Computed values

Al₉Mg₂La (R3̄m) | r²SCAN | ⟨ε_2^inter⟩ (800–2500 nm) 79
211 MAX phase AlTi₂C | r²SCAN | ⟨ε_2^inter⟩ (800–2500 nm) 23
Pd6Zn2As (P42/mnm) | r²SCAN | ⟨ε_2^inter⟩ (800–2500 nm) 37
SnAl₃La₂ (Pmm2) | r²SCAN | ⟨ε_2^inter⟩ (800–2500 nm) 19
NiCo (I4₁/amd) | r²SCAN | ⟨ε_2^inter⟩ (800–2500 nm) 33
CoMgLa₂Sb (P4/mmm) | r2SCAN+rVV10 | ⟨ε_2^inter⟩ (800–2500 nm) 27
NiMnLaP₂ (I4̄m2) | r²SCAN | ⟨ε_2^inter⟩ (800–2500 nm) 22
InNbRu₂ (P4/mmm) | r²SCAN | ⟨ε_2^inter⟩ (800–2500 nm) 20
Pd₂Zr₃N (Cmmm) | r²SCAN | ⟨ε_2^inter⟩ (800–2500 nm) 36
Zn₂BaSi₂ (I4/mmm) | r²SCAN | ⟨ε_2^inter⟩ (800–2500 nm) 12
YbNaP₂S₆ (P1̄) | r²SCAN | ⟨ε_2^inter⟩ (800–2500 nm) 1.7
Ga₅Ir₂Y (Immm) | r²SCAN | ⟨ε_2^inter⟩ (800–2500 nm) 33